First-principles data

crystal & space group & method & result \\
\hline
BaCl$_3$O$_3$Re & Pc, monoclinic & r2SCAN+rVV10 & calculated band gap 2.7 eV \\
Ge$_3$O$_{10}$Ti$_2$ & Cm, monoclinic & r2SCAN & cohesion energy 5.69 eV atom⁻¹ \\
F$_9$Pd$_2$PtRb$_3$ & P-3m1, trigonal & r2SCAN & volume per atom 16 Å3/atom \\
Al$_4$La$_{13}$Ni$_2$ & Immm, orthorhombic & r2SCAN & volume per atom 32 Å3/atom \\